hydroxylated α-quartz SiO2(0001) with 9.7 geminal Si–OH per nm², band of the symmetric Hf-Cl stretch of Cl bonded to Hf (one mode per cell) at the reacting site after the step O-H* + HfCl4 → O-HfCl3* + HCl, 1.4 nm² surface cell by r2SCAN+rVV10 (remark: such values missed their lab check in r2SCAN+rVV10; the product may have lower forms; less sure, as it couples to atoms that were held) -> ω_harm 359 cm^-1, harmonic frequency ω of the deuterated analog (D for H) 360 cm^-1